Calculated properties

compound	system	theory	remark	result
a-HfO2 with F coverage of 6.7 nm⁻²	C atom (bonded to H, 2 C and Hf; one of 5 alike) of intact adsorbed HfCp(NMe2)3, surface coverage 0.84 nm⁻²	r²SCAN+rVV10	one small patch, and a learned potential made the glass; the surface is metastable, as it has a lower form	bond distance R(C–H) 1.08 Å; d_C-C 1.41 Å; bond distance R(C–Hf) 2.58 Å; z − z(top heavy atom of the adsorbate-free surface) 1.7 Å
(101) surface of α-cristobalite SiO2 with a single-silanol density of 4.9 nm⁻²	C atom (in C10H10LaO3; bonded to H and 2 C; C-C 1.38 to 1.49 Å) of the adsorbed product of the step O-La(C5H5)2* + O3 → O-La(C5H5)(C5H5O3)* (earlier: LaCp3 binds at O-H and loses Cp as CpH), surface coverage 0.61 nm⁻²	r²SCAN+rVV10	the product may have lower forms	bond distance R(C–H) 1.08 Å; z − z(top heavy atom of the adsorbate-free surface) 2.0 Å
clean Co(0001) surface	C atom (bonded to H and 2 C, and to Co of the surface; C-C 1.43 to 1.44 Å, C-surface Co 2.36 Å; one of 2 alike) of intact adsorbed PhSH, surface coverage 1.19 nm⁻²	r²SCAN+rVV10	at best metastable, as a reacted form is lower	bond distance R(C–H) 1.09 Å; z − z(top heavy atom of the adsorbate-free surface) 2.0 Å
Si(100)-(2×1):H with H–Si–Si–H dimers	C atom (in C5H5; bonded to H and 2 C, and to Si of the surface) of the adsorbed product of the step Si-H* + CoCp2 → Si-C5H5* + CoH(C5H5), surface coverage 0.85 nm⁻²	r²SCAN+rVV10	the product may have lower forms	bond distance R(C–H) 1.09 Å; d_C-C 1.48 Å; C(adsorbate)-Si(surface) bond distance 1.93 Å; z − z(top heavy atom of the adsorbate-free surface) 1.8 Å
clean Al(111) surface	C atom (in C5H5Ru; bonded to H, 2 C and Ru; one of 5 alike) of the adsorbed product of the step RuCp2 → Ru(C5H5)* + C5H5*, surface coverage 0.91 nm⁻²	r²SCAN+rVV10	the product may have lower forms	bond distance R(C–H) 1.08 Å; smallest bonded C–C distance 1.42 Å; maximum bond distance r_max(C–C) 1.43 Å; bond distance R(C–Ru) 2.26 Å; z − z(top heavy atom of the adsorbate-free surface) 3.4 Å
clean Cu(111) surface	C atom (bonded to 2 H, O and C; one of 3 alike) of intact adsorbed (3-aminopropyl)triethoxysilane, surface coverage 0.67 nm⁻²	r²SCAN+rVV10	-	bond distance R(C–H) 1.10 Å; bond distance R(C–O) 1.43 Å; d_C-C 1.51 Å; z − z(top heavy atom of the adsorbate-free surface) 3.2 Å
clean W(110) surface	C atom (bonded to H and 2 C, and to 2 W of the surface) of intact adsorbed tricarbonyl(1,3-cyclohexadiene)ruthenium, surface coverage 0.88 nm⁻²	r²SCAN+rVV10	partly dissociated, with a bond stretched by over 18%	bond distance R(C–H) 1.14 Å; smallest bonded C–C distance 1.46 Å; maximum bond distance r_max(C–C) 1.50 Å; distance from C to the nearest surface W atom 2.22 Å; d_max(C–W) to the surface 2.51 Å; z − z(top heavy atom of the adsorbate-free surface) 2.0 Å
hydroxylated anatase TiO2(001) at a terminal OH coverage of 4.7 nm⁻²	C atom (in C11H24N3Zr; bonded to H, 2 C and Zr; one of 5 alike) of reacted ZrCp(NMe2)3 (turned into C11H24N3Zr (with H from the slab, on O)), surface coverage 0.78 nm⁻²	r²SCAN+rVV10	the real surface's full reconstruction is left out; other products may be lower	bond distance R(C–H) 1.08 Å; smallest bonded C–C distance 1.41 Å; maximum bond distance r_max(C–C) 1.42 Å; bond distance R(C–Zr) 2.52 Å; z − z(top heavy atom of the adsorbate-free surface) 3.7 Å